First-principles data

TiAg$_2$In [No. 10]; r²SCAN; computed E$_{gap}$ 0.0 eV